DFT results

r2SCAN run on InGaZnO4 (amorphous, quench rate = 3 K/ps), O atom (bonded to 2 In and 1 Ga; 2.72 Å from the defect) at an O vacancy (charge 0; the missing O was bonded to 1 Ga and 2 Zn; nearest metals Ga at 1.4 Å, Zn at 1.8 Å, Zn at 1.9 Å, Ga at 2.9 Å and Ga at 3.0 Å) (remark: such values missed their lab check; a learned potential made the glass) finished: quadrupole coupling C_Q of ¹⁷O = 4.27 MHz, field-gradient asymmetry η = 0.74
harmonic transition-state theory on rev-vdW-DF2 run on fragmentation Ta(NH2)(HF)F2(a) → Ta(NH2)F2(a) + HF(a) on (10-11)-oriented ε-TaN with nitrogen termination (remark: this method missed its lab check on barriers; a reactant or product has no intact minimum) finished: log10 of the forward rate constant in s⁻¹ (200 °C) = 11.9, log10 of the forward rate constant in s⁻¹ (300 °C) = 12.2, log10 of the forward rate constant in s⁻¹ (400 °C) = 12.4